Computed values

[r²SCAN] GaAlPSb (P2/m): ΔEf = -0.12 eV atom⁻¹
[r2SCAN+SOC] PtPdTi10 (C2/m, monoclinic): ΔEf = -0.28 eV atom⁻¹
[PET-OMat-S (machine-learned potential)] AlFe3Y2 (R-3m, rhombohedral): ΔEf = -0.17 eV atom⁻¹
[HSE] Al3NiPt2Zr2Hf (Ima2, orthorhombic) (remark: doubtful: it includes the strain energy of another functional's geometry): ΔEf = -1.04 eV atom⁻¹
[SOGGA] RhLiSi2O6 (R3, rhombohedral): ΔEf = -2.07 eV atom⁻¹
[GGA-PBE] Ni3PrGe2 (P6/mmm, hexagonal): ΔEf = -0.48 eV atom⁻¹
[r2SCAN+D3(BJ)-ATM] MoZr2Ge2 (P4/mbm, tetragonal): ΔEf = -0.77 eV atom⁻¹
[rMS-RPBEl] GaHgTiMg (Pmmm, orthorhombic): ΔEf = -0.28 eV atom⁻¹
[r²SCAN] HgLi2SiS3Se (Cm, monoclinic), ordered Cm structure with 50% unlike-atom pairs: ΔEf = -0.95 eV atom⁻¹
[rev-vdW-DF2] Sn2CdO2Cl2 (C2/m, monoclinic): ΔEf = -1.35 eV atom⁻¹
[GGA-PBEsol] TaScCa2O6 (P4/mmm, tetragonal): ΔEf = -3.15 eV atom⁻¹
[TM] YAgTe2 (I-42d, tetragonal): ΔEf = -0.64 eV atom⁻¹
[PET-OMat-S (machine-learned potential)] AlMoGe (I4mm, tetragonal): ΔEf = -0.18 eV atom⁻¹
[GGA-PBEsol] CoPt4CrP (P4/mmm, tetragonal) (remark: doubtful): ΔEf = -0.25 eV atom⁻¹
[GGA-PBEsol] ordered ZnSiSb0.5P0.5As (C2, monoclinic): ΔEf = -0.13 eV atom⁻¹
[PET-MAD-S 1.6+D3(BJ) (machine-learned potential)] NbNa2CsSe4 (I-42m, tetragonal): ΔEf = -1.23 eV atom⁻¹
[vdW-DF-cx] Cu3Rh2Mo3 (R32, rhombohedral) (remark: doubtful: it includes the strain energy of another functional's geometry): ΔEf = 0.17 eV atom⁻¹
[r²SCAN] Sr2Mg2AgAu3Zn2 (C2): ΔEf = -0.49 eV atom⁻¹
[OFR2] PdNiV6 (Pm-3, cubic): ΔEf = -0.15 eV atom⁻¹
[optB88-vdW] Sb2SSe2 (R3m, rhombohedral) (remark: doubtful: it includes the strain energy of another functional's geometry): ΔEf = -0.29 eV atom⁻¹
[MACE-MPA-0 (machine-learned potential)] NiCuLaGe2 (I-4m2, tetragonal): ΔEf = -0.62 eV atom⁻¹
[GGA-PBEsol] Zn2CdO3 (Cmc21): ΔEf = -1.33 eV atom⁻¹
[r²SCAN] HgAg2SiSSe3 (Cm, monoclinic): ΔEf = -0.34 eV atom⁻¹
[HSE] AlCr2VB4 (Pmmm, orthorhombic): ΔEf = -0.39 eV atom⁻¹
[GGA-PBEsol] TaGeAs (P4/nmm, tetragonal): ΔEf = -0.42 eV atom⁻¹
[revTPSS] CsLiHg4Bi2 (P3m1) (remark: doubtful: it includes the strain energy of another functional's geometry): ΔEf = -0.14 eV atom⁻¹
[GGA-PBEsol] Bi2LaCu2Ag (P-3m1, trigonal): ΔEf = -0.23 eV atom⁻¹
[HSE06+D3(BJ)] TiSHCl (R3m, rhombohedral): ΔEf = -1.27 eV atom⁻¹
[TM] CrVB2 (Amm2, orthorhombic): ΔEf = -0.75 eV atom⁻¹
[MACE-MPA-0 (machine-learned potential)] Ni2Fe3Co2 (Imm2): ΔEf = 0.02 eV atom⁻¹
[AM05] Pt3SrB (P4mm, tetragonal): ΔEf = -0.56 eV atom⁻¹
[BEEF-vdW] Sn4Ta4TeSe3 (I4mm): ΔEf = 0.00 eV atom⁻¹